DFT results

When La2Ni4InGe3 in P-4m2 is calculated with DFT-r2SCAN, the average Bader charge of La is 1.54 e, the average Bader charge of Ni is -0.45 e, the average Bader charge of In is 0.12 e and the average Bader charge of Ge is -0.46 e.

We ran DFT-r2SCAN on V6SnSi in Pm-3 and found that its average Bader charge of V is 0.44 e, its average Bader charge of Sn is -1.30 e and its average Bader charge of Si is -1.37 e.